{"compound": "polar orthorhombic (Pca21) Hf0.5Zr0.5O2 with Ag on 6.25% of the cation sites and compensating vacancies on 4.69% of the O sites", "system": "stress-free, one quasi-random Hf15Zr15Ag2O61 cell, single domain, axis 1 the long one and 3 along the polarization as counted from fluorite", "method": "r2SCAN+rVV10", "remark": "not checked against measurements", "C11 [GPa]": 303, "C22 [GPa]": 366, "C33 [GPa]": 382, "C23 [GPa]": 131, "C13 [GPa]": 113, "C12 [GPa]": 137}
{"compound": "polar orthorhombic (Pca21) HfO2 with Se on 6.25% of the anion sites", "system": "stress-free, Hf32O60Se4 cell, single domain, axis 1 the long one and 3 along the polarization as counted from fluorite", "method": "DFT (r2SCAN)", "remark": "not checked against measurements", "C11 [GPa]": 336, "C22 [GPa]": 311, "C33 [GPa]": 322, "C23 [GPa]": 129, "C13 [GPa]": 104, "C12 [GPa]": 176}
{"compound": "Gd,Ti-codoped polar orthorhombic (Pca2_1) Hf0.5Zr0.5O2 with Gd on 6.25% and Ti on 3.12% of the cation sites and compensating vacancies on 1.56% of the O sites", "system": "cell and ions relaxed to zero stress, single Zr15Hf14Gd2TiO63 SQS cell, single-domain state, 1 along the long axis, 3 along P measured from the fluorite phase", "method": "DFT (LDA)", "remark": "not checked against measurements", "C11 [GPa]": 386, "C22 [GPa]": 392, "C33 [GPa]": 387, "C23 [GPa]": 139, "C13 [GPa]": 133, "C12 [GPa]": 163}
{"compound": "Ba-substituted polar orthorhombic HfO2 with Ba on 6.25% of cation sites and 3.12% of the O sites vacant to compensate it", "system": "Hf30Ba2O62 SQS (one configuration), (001) film, in-plane strain -2% biaxial, single domain, long axis labelled 1, polarization axis labelled 3 with its sense taken from the fluorite parent", "method": "DFT (LDA)", "remark": "not checked against measurements", "C11 [GPa]": 430, "C22 [GPa]": 342, "C33 [GPa]": 373, "C23 [GPa]": 132, "C13 [GPa]": 142, "C12 [GPa]": 185}
{"compound": "Y,H-codoped polar orthorhombic ZrO2 (Pca2₁) with Y on 6.25% of cation sites and H on 3.12% of anion sites", "system": "cell and ions relaxed to zero stress, single Zr30Y2O62H2 SQS cell, single-domain state, 1 along the long axis, 3 along P measured from the fluorite phase", "method": "DFT (r2SCAN)", "remark": "not checked against measurements", "C11 [GPa]": 340, "C22 [GPa]": 375, "C33 [GPa]": 371, "C23 [GPa]": 124, "C13 [GPa]": 101, "C12 [GPa]": 132}
{"compound": "wurtzite GaN with Li on 8.33% of the cation sites and Zr on 16.7% of the cation sites", "system": "stress-free, one quasi-random Ga36Zr8Li4N48 cell, single domain", "method": "DFT-PBEsol", "remark": "not checked against measurements", "C11 [GPa]": 264, "C12 [GPa]": 119, "C13 [GPa]": 100, "C33 [GPa]": 231, "C44 [GPa]": 70}
{"compound": "Lu-substituted polar orthorhombic HfO2 with Lu on 6.25% of cation sites and 1.56% of the O sites vacant to compensate it", "system": "Hf30Lu2O63 SQS (one configuration), (001) film, in-plane strain -2% biaxial, single domain, long axis labelled 1, polarization axis labelled 3 with its sense taken from the fluorite parent", "method": "DFT-PBEsol", "remark": "not checked against measurements", "C11 [GPa]": 437, "C22 [GPa]": 393, "C33 [GPa]": 415, "C23 [GPa]": 149, "C13 [GPa]": 144, "C12 [GPa]": 197}
{"compound": "Sc,H-codoped polar orthorhombic Hf0.5Zr0.5O2 (Pca2₁) with Sc on 6.25% of cation sites and H on 3.12% of anion sites", "system": "cell and ions relaxed to zero stress, single Hf15Zr15Sc2O62H2 SQS cell, single-domain state, 1 along the long axis, 3 along P measured from the fluorite phase", "method": "DFT-PBEsol", "remark": "not checked against measurements", "C11 [GPa]": 370, "C22 [GPa]": 376, "C33 [GPa]": 373, "C23 [GPa]": 126, "C13 [GPa]": 114, "C12 [GPa]": 145}
{"compound": "polar orthorhombic (Pca21) HfO2 with Ca on 3.12% of the cation sites and W on 3.12% of the cation sites", "system": "stress-free, one quasi-random Hf30CaWO64 cell, single domain, axis 1 the long one and 3 along the polarization as counted from fluorite", "method": "DFT (LDA)", "remark": "not checked against measurements", "C11 [GPa]": 409, "C22 [GPa]": 405, "C33 [GPa]": 387, "C23 [GPa]": 137, "C13 [GPa]": 129, "C12 [GPa]": 164}
{"compound": "strontium- and germanium-codoped wurtzite AlN, with 25% and 25% of cation sites occupied, respectively", "system": "zero pressure, one Al24Sr12Ge12N48 SQS, single-domain state", "method": "DFT (r2SCAN)", "remark": "not checked against measurements", "C11 [GPa]": 231, "C12 [GPa]": 111, "C13 [GPa]": 85, "C33 [GPa]": 247, "C44 [GPa]": 70}
{"compound": "wurtzite GaN with Be on 12.5% of the cation sites and Ge on 12.5% of the cation sites", "system": "stress-free, one quasi-random Ga36Be6Ge6N48 cell, single domain", "method": "DFT-PBEsol", "remark": "not checked against measurements", "C11 [GPa]": 348, "C12 [GPa]": 123, "C13 [GPa]": 89, "C33 [GPa]": 375, "C44 [GPa]": 95}
{"compound": "polar orthorhombic (Pca21) HfO2 with Sc on 12.5% of the cation sites and Mo on 6.25% of the cation sites", "system": "stress-free, one quasi-random Hf26Sc4Mo2O64 cell, single domain, axis 1 the long one and 3 along the polarization as counted from fluorite", "method": "DFT (r2SCAN)", "remark": "not checked against measurements", "C11 [GPa]": 302, "C22 [GPa]": 372, "C33 [GPa]": 381, "C23 [GPa]": 116, "C13 [GPa]": 79, "C12 [GPa]": 108}